A sheet of Bi2Te2Se in R-3m (1 layer) was studied in r²SCAN+D3(BJ) (remark: doubtful: it includes the strain energy of another functional's geometry), where its energy of formation equals -0.3 eV/atom.

Within PBE, In3Al3P3Sb2As in P31m is found to have an energy of formation of -0.2 eV/atom.

Within PET-MAD-S 1.6 (machine-learned potential), ordered InAlSe0.5S2.5 in C2 is found to have an energy of formation of -0.9 eV/atom.

ordered HfGe0.5Si0.5O4 in Imm2 was studied in PBE (remark: doubtful: it includes the strain energy of another functional's geometry), where its energy of formation equals -2.6 eV/atom.